First-principles data

Formula & Symmetry & System & Method & Formation energy [eV] \\
\hline
Y$_3$RuGa$_3$Ge$_2$ (yttrium ruthenium gallium germanide) & P31m & $\mathrm{Ge_{Ga}}$ (q = 0), 27-atom simulation cell, with respect to the elemental phases & PET-OMAD-S (machine-learned potential) & 0.11 \\